According to DFT-PBE, the (112̄0) face of rhombohedral HgZnSSe (space group No. 160) (thickness t = 8.1 Å) has an electron affinity of 4.46 eV.
At the DFT-r2SCAN level, the (110) face of tetragonal PbSnTe₂ (space group No. 123) (thickness t = 9.5 Å) shows an electron affinity of 3.75 eV.
At the r2SCAN+D3(BJ) level, a sheet of rhombohedral InGaS₂ (space group No. 160) (layer number N = 1) (remark: doubtful) shows an electron affinity of 4.04 eV.
According to PBE+D3(BJ), a (10-10) film of zinc selenide (t ≈ 10 Å, outermost Se atoms replaced with Te) has an electron affinity of 3.84 eV.